We ran hybrid DFT (HSE06) on Ca3Nb3Ir6AlZn2 (F222) (remark: doubtful: it includes the strain energy of another functional's geometry) and found that its mixing energy relative to CaNbIr<sub>2</sub>Al and CaNbIr<sub>2</sub>Zn in the I-4m2 structure is -6.742 meV/atom.